Calculated properties

| formula | space group | case | theory | remark | result |
|---|---|---|---|---|---|
| amorphous Ga2O3 | - | O atom (bonded to 3 Ga; 3.82 Å from the defect) at interstitial H (charge -1; as a hydroxyl; nearest metals Ga at 2.5 Å, Ga at 2.6 Å, Ga at 3.1 Å, Ga at 3.1 Å and Ga at 3.2 Å) | r2SCAN | not checked against measurements; a learned potential made the glass; metals trap two of the electrons; includes a lasting rearrangement of the glass; without the cell's charged background, about 0.2 eV higher per unit of positive charge; with the core hole its sign may differ | O 1s binding energy shift without final-state effects, relative to the O average in the defect-free film -0.02 eV; ΔE_B(O 1s, initial state) with respect to the same site in the defect-free cell -0.04 eV |
| elementary step SiClN(CH₃)₂* → SiN(CH₃)₂* + Cl* on the Si-terminated (011) surface of MnP-type RhSi (axes b < a < c) | - | - | rev-vdW-DF2 | this method missed its lab check | E_a from the adsorbed reactant 0.58 eV |
| Ag atom inserted into amorphous SiBCN containing 8% H | - | charge state +1, E_F at midgap, averaged over the lowest-energy site of each cell | r2SCAN | not checked against measurements; the glass is a bond-switching model; the guest binds to a flaw of the glass in some cells; the glass settled further in some cells | solution energy with bulk silver as the reference state 1.19 eV; solution energy relative to an isolated Ag atom -1.68 eV |
| dissociation of adsorbed CH₂CHCH into adsorbed C₂H₂ and CH₂ on the Al-terminated NiAl(100) surface | - | - | RPBE//rev-vdW-DF2 | - | E_a from the adsorbed reactant 1.24 eV |
| nitrided GeO₂/Ge(001) | - | Ge atom (bonded to 1 F at 1.75 Å and 3 Ge at 2.40 to 2.44 Å; bonded to the added F; 1.1 Å into the Ge from the interface) at a Ge dangling bond (backed by three Ge) with added F (charge 0; 0.7 Å into the Ge from the interface) in a stack | PBEsol ΔSCF on HSE06 geometries | atoms' shifts narrowly missed their lab check; one small model of the interface | Ge 2p CLS vs. the same atom with the defect absent 0.58 eV; Ge 2p core-level shift in the initial-state approximation, with respect to the same atom in the absence of the defect 0.38 eV; core-hole screening contribution to the Ge 2p shift with respect to the same atom in the absence of the defect 0.20 eV |
| wurtzite aluminium nitride | P6₃mc, hexagonal | gallium-vacancy pair (Ga_Al–Va_Al), N↑ − N↓ equivalent to 3 μB at q = 0 and 2 μB at q = -1 | DD-r²SCAN | such values missed their lab check | emission FWHM at 0 K for hole capture in charge state -1 0.49 eV |
| bare (100) surface of MgO | - | band of the symmetric C-H stretch of CH3 bonded to Mg and Si (one mode per cell) at the reacting site after the step SiMe3(NMe2) → SiMe3* + NMe2*, computational cell 1.4 nm² in area | HSE06-D3(BJ) | not checked against measurements; the product may have lower forms | infrared band strength per cell for out-of-plane polarisation 0.3 km/mol |
| In2O3 (Ia-3) with Re on 3.12% of the In sites (9.5×10²⁰ cm⁻³) | - | periodic array of neutral dopants, site beside 6 O, at the undoped r2SCAN lattice, site symmetry -3, no spin-orbit coupling | TASK on r²SCAN geometries | the same calculation in HSE06 missed its lab check | absorption-edge blueshift of the pristine host in the rigid-band approximation (RBA) at equivalent electron doping 1.128 eV; rigid-band conductivity effective mass of the pure host at the same free-electron density 0.397 m₀; rigid-band unscreened plasma energy of the pristine host at equal electron density 1.82 eV |
| α-cristobalite SiO₂(101) with a surface chlorine density of 4.9 nm⁻² | - | etch step (*O)3SiCl + HF(g) + HF(g) → (*O)2SiClF + *OH + HF(g) (HF breaking the Si-O back bond, with a second HF as the proton's relay), simulation box with 1.63 nm² in-plane area | r²SCAN+rVV10 | - | computed initial thin-slab band gap including surface states 6.80 eV; computed electronic band gap of the thin slab model at the end of the step, including surface states, with any evolved gas removed 6.68 eV |
| SiF₃CH₃* → CH₃* + SiF₃* on Co/Si-terminated CoSi₂(110) | - | - | RPBE//rev-vdW-DF2 | DFT didn't follow the whole path | apparent activation barrier, referenced to the gas-phase reactant 1.55 eV |
| Si on Ga's site with added H near the interface of Si3N4 on the polar faces of GaN | - | distance from interface 1 0.8 Å, within GaN, (0001) Ga-face in contact with Si₃N₄ | TASK | one site in one model; a metastable level in HSE06; the same calculation in HSE06 missed its lab check | (+1/0) charge transition level above the VBM of GaN 0.72 eV |
| bare zinc-blende ZnS(110) | - | C atom (bonded to 3 H and N; one of 2 alike) of intact adsorbed SiMe3(NMe2), adsorbed at a surface density of 0.82 × 10¹⁴ per cm² | r²SCAN on r²SCAN+rVV10 geometries | - | Bader charge on C in the ground state 0.34 e; net Bader charge of the core-ionized carbon atom, core-hole charge included -0.81 e; extra electrons in the adsorbate's Bader volumes with the core hole relative to the ground state (overestimate of charge transfer) 0.12; max–min spread in initial-state C 1s chemical shifts among like atoms 0.11 eV |
| Ru at the Σ17 (410)[001] symmetric tilt grain boundary in fcc Cu | - | substituting for Cu, 1.26 solute atoms per nm² | r2SCAN | - | min. Ru-Cu interatomic distance, d_min 2.62 Å; net atomic charge of the Ru solute from Bader analysis -0.02 e; segregation-induced normal expansion of the grain boundary, relative to the undecorated boundary -0.02 Å |
| OsAl | Pm3̄m, cubic | vacancy-mediated tantalum diffusion, substituting for Al, as a complex with a vacant Al site | optB86b-vdW on r²SCAN geometries | not checked against measurements; activation energies built on it missed their lab check | E_m (3D) 4.76 eV; highest transition-state energy among the impurity hops, referenced to the ground-state impurity–vacancy complex 4.76 eV |
| GaAs(110), with one OH on each top Ga and one H on each top As | - | reaction O-H* + AlMe3 → O-AlMe2* + CH4 (first ligand exchange), 1.35 nm² cell | r²SCAN+rVV10 | - | transition-state interatomic distance of the H–C bond made in the reaction 1.50 Å; transition-state interatomic distance of the Al–O bond made in the reaction 1.84 Å; R(O-H) in the transition-state geometry, bond broken 1.18 Å; R(Al-C) in the transition-state geometry, bond broken 2.16 Å; lower bound on the size of the imaginary frequency along the reaction coordinate at the TS 1123 1/cm |
| amorphous In-Ga-Zn-O (In:Ga:Zn = 2:1:1) | - | Zn atom (bonded to 4 O; to 5 O without the defect; 2.46 Å from the defect) at interstitial H (charge +1; as a hydroxyl; nearest metals Zn at 2.5 Å, In at 2.5 Å, Ga at 2.7 Å, In at 2.7 Å and In at 2.9 Å) | r2SCAN | not checked against measurements; a learned potential made the glass; includes a lasting rearrangement of the glass; without the cell's charged background, about 0.2 eV higher per unit of positive charge; with the core hole its sign may differ | Zn 1s binding energy shift without final-state effects, relative to the Zn average in the defect-free film -0.14 eV; ΔE_B(Zn 1s, initial state) with respect to the same site in the defect-free cell 0.27 eV |